DFT results

With B3LYP-D4/C-PCM, we obtain for the first intermediate (INT1) of the MoO2(OH)-OMoO2OH + H2PO4⁻ reaction in water (Mo–O bond cleavage, cluster model of MoO3) (3 further explicit waters, etchant at 1 mol/L, a path on which the metal first binds the new group; at this point: with the bond whole and a new group other than water on the metal) a d(Mo–O) for the bond to the leaving group of 1.897 Å. With ωB97X-D3(BJ), we obtain for the gas-phase reaction MoOCl4 + CH3CH2OH → MoO(CH3CH2O)Cl3 + HCl an interatomic distance R(Mo-O) of the newly created bond in the first product of 1.82 Å, a Mayer bond order of the first product's new molybdenum–oxygen bond of 1.13, a Mo Hirshfeld charge (first product) of 0.85 e, a H–Cl internuclear separation for the new bond in the second-listed product of 1.28 Å and a Mayer bond order (MBO) of the newly formed H–Cl bond in the second product of 0.99. Calculations on the gas-phase reaction MoO2(CH3O)Cl + CH3OH → MoO2(CH3O)2 + HCl with ωB97X-D3(BJ) yield an interatomic distance R(Mo-O) of the newly created bond in the first product of 1.85 Å, a Mayer bond order of the first product's new molybdenum–oxygen bond of 0.89, a Mo Hirshfeld charge (first product) of 1.00 e, a H–Cl internuclear separation for the new bond in the second-listed product of 1.28 Å and a Mayer bond order (MBO) of the newly formed H–Cl bond in the second product of 0.99.